Calculated properties

| crystal | system | theory | remark | result |
|---|---|---|---|---|
| CO* on Al-terminated Al₃Ta(110) | - | rev-vdW-DF2 | - | ΔE_ZPE,ads 0.06 eV; net adsorbate charge (Bader partitioning of the electron density) -0.73 e; adsorption-induced work function change at a coverage of one adsorbate per 1.4 nm² 0.20 eV; highest harmonic vibrational frequency of the adsorbate 1808 cm-1 |
| CH₃CCH* on Si-terminated Mo₃Si(110) | - | rev-vdW-DF2 | - | ΔE_ZPE,ads 0.05 eV; net adsorbate charge (Bader partitioning of the electron density) -1.24 e; adsorption-induced work function change at a coverage of one adsorbate per 1.35 nm² -0.23 eV; highest harmonic vibrational frequency of the adsorbate 2990 cm-1 |
| Al(CH₃CH(CH₂)CH₃)2(Me-amd) adsorbate on the (Al,Ir)-terminated IrAl(110) slab | Me-amd: N,N'-dimethylacetamidinate | rev-vdW-DF2 | - | ΔE_ZPE,ads 0.01 eV; net adsorbate charge (Bader partitioning of the electron density) 0.01 e; adsorption-induced work function change at a coverage of one adsorbate per 1.79 nm² -0.86 eV; highest harmonic vibrational frequency of the adsorbate 3085 cm-1 |
| MoH2Cp2 adsorbed on Mo(111) | - | rev-vdW-DF2 | some starts fell apart, so it may be short-lived | ΔE_ZPE,ads -0.17 eV; net adsorbate charge (Bader partitioning of the electron density) -1.44 e; adsorption-induced work function change at a coverage of one adsorbate per 1.55 nm² -0.66 eV; highest harmonic vibrational frequency of the adsorbate 3150 cm-1 |
| RhF₆_ads on rhodium (111) | - | rev-vdW-DF2 | - | ΔE_ZPE,ads -0.02 eV; net adsorbate charge (Bader partitioning of the electron density) -1.28 e; adsorption-induced work function change at a coverage of one adsorbate per 1.01 nm² 2.18 eV; highest harmonic vibrational frequency of the adsorbate 633 cm-1 |
| HN(CH3)2 adsorbed on Co/Si-terminated CoSi(100) | - | rev-vdW-DF2 | - | ΔE_ZPE,ads 0.09 eV; net adsorbate charge (Bader partitioning of the electron density) 0.11 e; adsorption-induced work function change at a coverage of one adsorbate per 1.17 nm² -0.81 eV; highest harmonic vibrational frequency of the adsorbate 3320 cm-1 |
| SiClI₃/RuSi(110) (CsCl-type, Ru/Si-terminated) | - | rev-vdW-DF2 | some starts fell apart, so it may be short-lived | ΔE_ZPE,ads 0.01 eV; net adsorbate charge (Bader partitioning of the electron density) 0.04 e; adsorption-induced work function change at a coverage of one adsorbate per 0.97 nm² -0.62 eV; highest harmonic vibrational frequency of the adsorbate 521 cm-1 |
| Ni(Me-amd)2 adsorbed on Si-terminated NiSi2(111) | Me-amd: N,N'-dimethylacetamidinate | rev-vdW-DF2 | - | ΔE_ZPE,ads 0.08 eV; net adsorbate charge (Bader partitioning of the electron density) -1.17 e; adsorption-induced work function change at a coverage of one adsorbate per 1.54 nm² -1.39 eV; highest harmonic vibrational frequency of the adsorbate 3057 cm-1 |
| 1,3-CHD(ads) on Ru(0001) | chd: 1,3-cyclohexadiene | rev-vdW-DF2 | - | ΔE_ZPE,ads -0.04 eV; net adsorbate charge (Bader partitioning of the electron density) -0.30 e; adsorption-induced work function change at a coverage of one adsorbate per 1.02 nm² -1.09 eV; highest harmonic vibrational frequency of the adsorbate 3047 cm-1 |
| Al(CH3CH(CH2)CH3)2(CH3) adsorbed on Al-terminated γ-TiAl(110) | - | rev-vdW-DF2 | - | ΔE_ZPE,ads 0.01 eV; net adsorbate charge (Bader partitioning of the electron density) -0.80 e; adsorption-induced work function change at a coverage of one adsorbate per 1.83 nm² -0.19 eV; highest harmonic vibrational frequency of the adsorbate 3026 cm-1 |
| CH₃N(CH₃)CCH* on Al/Ni-terminated NiAl(110) | - | rev-vdW-DF2 | - | ΔE_ZPE,ads 0.05 eV; net adsorbate charge (Bader partitioning of the electron density) -1.25 e; adsorption-induced work function change at a coverage of one adsorbate per 0.94 nm² -1.08 eV; highest harmonic vibrational frequency of the adsorbate 3041 cm-1 |
| CH₃C(CH₂)CH₃_ads on tungsten (110) | - | rev-vdW-DF2 | - | ΔE_ZPE,ads -0.07 eV; net adsorbate charge (Bader partitioning of the electron density) -0.74 e; adsorption-induced work function change at a coverage of one adsorbate per 1.14 nm² -0.57 eV; highest harmonic vibrational frequency of the adsorbate 3004 cm-1 |
| AlH2(CH2CHCH2) adsorbed on Al/Co-terminated CoAl(110) | - | rev-vdW-DF2 | some starts fell apart, so it may be short-lived | ΔE_ZPE,ads 0 eV; net adsorbate charge (Bader partitioning of the electron density) 0.40 e; adsorption-induced work function change at a coverage of one adsorbate per 0.91 nm² -0.56 eV; highest harmonic vibrational frequency of the adsorbate 3132 cm-1 |
| C₂H₆ adsorbed on Si-terminated t-WSi₂(112) | - | rev-vdW-DF2 | - | ΔE_ZPE,ads 0.01 eV; net adsorbate charge (Bader partitioning of the electron density) -0.03 e; adsorption-induced work function change at a coverage of one adsorbate per 1.24 nm² -0.06 eV; highest harmonic vibrational frequency of the adsorbate 3005 cm-1 |
| MoF₄* on Si-terminated Mo₅Si₃(110) | - | rev-vdW-DF2 | - | ΔE_ZPE,ads 0.06 eV; net adsorbate charge (Bader partitioning of the electron density) -1.15 e; adsorption-induced work function change at a coverage of one adsorbate per 1.01 nm² 0.45 eV; highest harmonic vibrational frequency of the adsorbate 629 cm-1 |
| SiCl₃F* on Si-terminated NbSi₂(101̄2) | - | rev-vdW-DF2 | - | ΔE_ZPE,ads 0.02 eV; net adsorbate charge (Bader partitioning of the electron density) -0.05 e; adsorption-induced work function change at a coverage of one adsorbate per 1.53 nm² 0.06 eV; highest harmonic vibrational frequency of the adsorbate 899 cm-1 |
| SiCl3CH2CHCH2 adsorbed on Si-terminated CoSi2(111) | - | rev-vdW-DF2 | - | ΔE_ZPE,ads 0.02 eV; net adsorbate charge (Bader partitioning of the electron density) -1.12 e; adsorption-induced work function change at a coverage of one adsorbate per 1.12 nm² -0.13 eV; highest harmonic vibrational frequency of the adsorbate 2952 cm-1 |
| SiFI₃* on Ni/Si-terminated NiSi(111) | - | rev-vdW-DF2 | - | ΔE_ZPE,ads 0.01 eV; net adsorbate charge (Bader partitioning of the electron density) 0.05 e; adsorption-induced work function change at a coverage of one adsorbate per 1.16 nm² -0.18 eV; highest harmonic vibrational frequency of the adsorbate 856 cm-1 |
| atomic F adsorbed on Ni-terminated δ-Ni2Si(100) (axes b < a < c) | - | rev-vdW-DF2 | - | ΔE_ZPE,ads 0.05 eV; net adsorbate charge (Bader partitioning of the electron density) -0.86 e; adsorption-induced work function change at a coverage of one adsorbate per 1.05 nm² 0.19 eV; highest harmonic vibrational frequency of the adsorbate 565 cm-1 |
| CH₃OH_ads on iridium (111) | - | rev-vdW-DF2 | - | ΔE_ZPE,ads 0.06 eV; net adsorbate charge (Bader partitioning of the electron density) 0.09 e; adsorption-induced work function change at a coverage of one adsorbate per 1.03 nm² -0.88 eV; highest harmonic vibrational frequency of the adsorbate 3523 cm-1 |
| CH₂NH* on Si-terminated TaSi₂(101̄2) | - | rev-vdW-DF2 | the surface itself rearranges | ΔE_ZPE,ads 0.09 eV; net adsorbate charge (Bader partitioning of the electron density) -1.15 e; adsorption-induced work function change at a coverage of one adsorbate per 1.53 nm² -0.28 eV; highest harmonic vibrational frequency of the adsorbate 3353 cm-1 |
| H2O2 adsorbed on Cu(111) | - | rev-vdW-DF2 | - | ΔE_ZPE,ads 0.02 eV; net adsorbate charge (Bader partitioning of the electron density) -0.06 e; adsorption-induced work function change at a coverage of one adsorbate per 0.9 nm² 0.07 eV; highest harmonic vibrational frequency of the adsorbate 3525 cm-1 |
| MoOCl₂* on the Si-terminated hexagonal MoSi₂(101̄1) surface | - | rev-vdW-DF2 | - | ΔE_ZPE,ads 0.04 eV; net adsorbate charge (Bader partitioning of the electron density) -1.49 e; adsorption-induced work function change at a coverage of one adsorbate per 1.07 nm² 0.35 eV; highest harmonic vibrational frequency of the adsorbate 615 cm-1 |
| CH₃I* on Al-terminated Al₃Ti(110) | - | rev-vdW-DF2 | - | ΔE_ZPE,ads 0.01 eV; net adsorbate charge (Bader partitioning of the electron density) -0.04 e; adsorption-induced work function change at a coverage of one adsorbate per 1.4 nm² -0.43 eV; highest harmonic vibrational frequency of the adsorbate 3109 cm-1 |
| CH₃C(CH₃)O_ads on cobalt (0001) | - | rev-vdW-DF2 | - | ΔE_ZPE,ads 0.02 eV; net adsorbate charge (Bader partitioning of the electron density) -0.53 e; adsorption-induced work function change at a coverage of one adsorbate per 0.85 nm² -0.87 eV; highest harmonic vibrational frequency of the adsorbate 3018 cm-1 |
| adsorbed SiH₃F on Si–Ti-terminated C54-TiSi₂(131) (lattice constants ordered a < b < c) | - | rev-vdW-DF2 | - | ΔE_ZPE,ads 0.01 eV; net adsorbate charge (Bader partitioning of the electron density) -0.62 e; adsorption-induced work function change at a coverage of one adsorbate per 1.11 nm² 0.43 eV; highest harmonic vibrational frequency of the adsorbate 2154 cm-1 |
| Al(acac)I2 adsorbed on Al/Rh-terminated RhAl(110) | acac: acetylacetonate | rev-vdW-DF2 | an adsorbate has partly split; some starts fell apart, so it may be short-lived | ΔE_ZPE,ads 0.01 eV; net adsorbate charge (Bader partitioning of the electron density) 0.57 e; adsorption-induced work function change at a coverage of one adsorbate per 1.77 nm² -1.20 eV; highest harmonic vibrational frequency of the adsorbate 3126 cm-1 |
| AlH(CH₃)F* on Al-terminated RuAl(100) | - | rev-vdW-DF2 | - | ΔE_ZPE,ads 0.06 eV; net adsorbate charge (Bader partitioning of the electron density) -0.42 e; adsorption-induced work function change at a coverage of one adsorbate per 1.07 nm² 0.33 eV; highest harmonic vibrational frequency of the adsorbate 2999 cm-1 |
| CH₃NCH₂/β-Mo₂N(001) (mixed Mo/N termination) | - | rev-vdW-DF2 | - | ΔE_ZPE,ads 0 eV; net adsorbate charge (Bader partitioning of the electron density) -0.84 e; adsorption-induced work function change at a coverage of one adsorbate per 1.08 nm² -0.29 eV; highest harmonic vibrational frequency of the adsorbate 3014 cm-1 |
| SiF3I adsorbed on Si-terminated IrSi(011) (axes b < a < c) | - | rev-vdW-DF2 | - | ΔE_ZPE,ads 0.02 eV; net adsorbate charge (Bader partitioning of the electron density) 0.00 e; adsorption-induced work function change at a coverage of one adsorbate per 1.57 nm² -0.06 eV; highest harmonic vibrational frequency of the adsorbate 944 cm-1 |
| CH₃CH₂CH₂CH₃_ads on nickel (111) | - | rev-vdW-DF2 | - | ΔE_ZPE,ads -0.03 eV; net adsorbate charge (Bader partitioning of the electron density) -0.04 e; adsorption-induced work function change at a coverage of one adsorbate per 0.85 nm² -0.48 eV; highest harmonic vibrational frequency of the adsorbate 3000 cm-1 |
| CH₃NCH₂ adsorption on Si-terminated MnP-type RhSi(011), axes ordered b < a < c | - | rev-vdW-DF2 | - | ΔE_ZPE,ads 0.07 eV; net adsorbate charge (Bader partitioning of the electron density) -0.11 e; adsorption-induced work function change at a coverage of one adsorbate per 1.58 nm² -0.89 eV; highest harmonic vibrational frequency of the adsorbate 3118 cm-1 |